Calculated properties

With PBEsol, we obtain for hexagonal AlMnNb (space group P6₃/mmc) an E_f of -0.17 eV per atom. With mBEEF, we obtain for Fe3Ge (space group Fm-3m) (spins ferromagnetic) (remark: doubtful) an E_f of -0.14 eV per atom.